Compound & Symmetry & Theory & Spin-splitting energy ΔE (VB) [meV] \\
\hline
WMo2Te6 & P-6m2, hexagonal & r²SCAN + SOC & 530 \\
W2MoTe4Se2 & P3m1, trigonal & r²SCAN + SOC & 490 \\